When 3R-ZrCl2 (R3m) is calculated with r2SCAN+rVV10, the net magnetization is 0.00 Bohr magnetons per atom.